- YSc₆InN₈ (space group C2/m): DFT (PBEsol) atomic volume 11.8 Å^3/atom